Calculated properties

ordered Ba0.5Sr1.5SnO4 (space group Cm, #8)
functional: MGGAC
electron band mass: 0.42 m_e

Sr6S5Se (space group C2/m, #12)
functional: DFT (PBEsol)
remark: doubtful
electron band mass: 0.40 m_e